Calculated properties

[r²SCAN+rVV10] hydroxylated monoclinic ZrO2 (001) slab, 7.5 bridging OH per nm², 0.9 OH per nm² replaced by Br, cell area 1.07 nm² (remark: from a provisional projection): mean Br-Zr ICOHP for added Br bonded to 2 Zr = -2.36 eV, mean ICOBI per Br–Zr bond, added Br with 2 Zr neighbours = 0.43